Simulation summary

[GGA-PBEsol] MgSnAsSb [R3m] (remark: without LO-TO splitting): highest zone-center phonon = 306 cm-1